Computed values

Ca2MnO3Br (P4/nmm); r²SCAN+D3(BJ) (remark: not the ground state); C13 29.01 GPa; C33 47.57 GPa; C44 28.25 GPa; highest spin magnetic moment among all atomic sites 3.341 Bohr magnetons; Poisson's ratio νH in the Hill approximation 0.229
scandium phosphide (P63/mmc); GGA-PBEsol; C13 60.52 GPa; C33 235.7 GPa; C44 81.21 GPa; Poisson's ratio νH in the Hill approximation 0.236; polycrystalline longitudinal elastic wave velocity vl 7.516 km s⁻¹; speed of sound (shear waves, polycrystal) 4.419 km s⁻¹
IrNi4Ag (P3m1); r²SCAN; C13 110.5 GPa; C33 293.9 GPa; C44 46.63 GPa; highest spin magnetic moment among all atomic sites 0.902 Bohr magnetons; Poisson's ratio νH in the Hill approximation 0.336; polycrystalline longitudinal elastic wave velocity vl 4.905 km s⁻¹
Ca2CN2H2 (P-3m1); GGA-PBEsol; C13 40.32 GPa; C33 134.8 GPa; C44 9.13 GPa; Poisson's ratio νH in the Hill approximation 0.351; polycrystalline longitudinal elastic wave velocity vl 6.381 km s⁻¹; speed of sound (shear waves, polycrystal) 3.057 km s⁻¹
cadmium orthogermanate (I4/mmm); BEEF-vdW; C13 121.2 GPa; C33 236.1 GPa; C44 61.47 GPa; median photon energy hν for optical transitions 6.446 eV; Poisson's ratio νH in the Hill approximation 0.316; polycrystalline longitudinal elastic wave velocity vl 5.615 km s⁻¹
Ca6SnSiO2 (P4/mmm); SOGGA11; C13 21.06 GPa; C33 96.78 GPa; C44 46.40 GPa; Poisson's ratio νH in the Hill approximation 0.158; polycrystalline longitudinal elastic wave velocity vl 5.828 km s⁻¹; speed of sound (shear waves, polycrystal) 3.714 km s⁻¹
Mg2SnSe4 (I-42m); BLYP+D3(BJ); C13 35.89 GPa; C33 53.73 GPa; C44 27.84 GPa; Poisson's ratio νH in the Hill approximation 0.315; polycrystalline longitudinal elastic wave velocity vl 3.728 km s⁻¹; speed of sound (shear waves, polycrystal) 1.938 km s⁻¹
K2NaBi (P63/mmc); r²SCAN; C13 5.72 GPa; C33 26.27 GPa; C44 7.56 GPa; Poisson's ratio νH in the Hill approximation 0.223; polycrystalline longitudinal elastic wave velocity vl 2.864 km s⁻¹; speed of sound (shear waves, polycrystal) 1.711 km s⁻¹
MgAgP (P4/nmm); HSE12; C13 65.48 GPa; C33 137.1 GPa; C44 43.00 GPa; Poisson's ratio νH in the Hill approximation 0.300; polycrystalline longitudinal elastic wave velocity vl 5.173 km s⁻¹; speed of sound (shear waves, polycrystal) 2.766 km s⁻¹
Zr3VCN3 (P4/mmm); GGA-PBEsol (remark: not the ground state); C13 106.5 GPa; C33 615.9 GPa; C44 148.2 GPa; highest spin magnetic moment among all atomic sites 0.934 Bohr magnetons; Poisson's ratio νH in the Hill approximation 0.228; polycrystalline longitudinal elastic wave velocity vl 8.376 km s⁻¹
Ba6Mo2N6O (R-3); r²SCAN; C13 42.32 GPa; C33 58.77 GPa; C44 26.76 GPa; Poisson's ratio νH in the Hill approximation 0.303; polycrystalline longitudinal elastic wave velocity vl 3.962 km s⁻¹; speed of sound (shear waves, polycrystal) 2.107 km s⁻¹
Mg2CdZn2O5 (I-4m2); GGA-PBEsol; C13 115.2 GPa; C33 145.7 GPa; C44 53.54 GPa; Poisson's ratio νH in the Hill approximation 0.373; polycrystalline longitudinal elastic wave velocity vl 5.961 km s⁻¹; speed of sound (shear waves, polycrystal) 2.682 km s⁻¹
Ag2AuIn (P4/mmm), on the lattice of Ni2AuIn; r²SCAN; C13 358.5 GPa; C33 374.9 GPa; C44 154.7 GPa; Poisson's ratio νH in the Hill approximation 0.430; polycrystalline longitudinal elastic wave velocity vl 5.203 km s⁻¹; speed of sound (shear waves, polycrystal) 1.825 km s⁻¹
Co3Pd2 (P4/mmm), on the lattice of Co3Ni2; r²SCAN; C13 326.7 GPa; C33 520.8 GPa; C44 207.8 GPa; highest spin magnetic moment among all atomic sites 1.986 Bohr magnetons; Poisson's ratio νH in the Hill approximation 0.340; polycrystalline longitudinal elastic wave velocity vl 7.130 km s⁻¹
D022 tantalum trialuminide; GGA-PBEsol; C13 59.39 GPa; C33 290.6 GPa; C44 109.8 GPa; Poisson's ratio νH in the Hill approximation 0.189; polycrystalline longitudinal elastic wave velocity vl 6.395 km s⁻¹; speed of sound (shear waves, polycrystal) 3.961 km s⁻¹
Be2STe (I-42d); GGA-PBEsol; C13 51.80 GPa; C33 125.2 GPa; C44 65.57 GPa; Poisson's ratio νH in the Hill approximation 0.222; polycrystalline longitudinal elastic wave velocity vl 5.902 km s⁻¹; speed of sound (shear waves, polycrystal) 3.530 km s⁻¹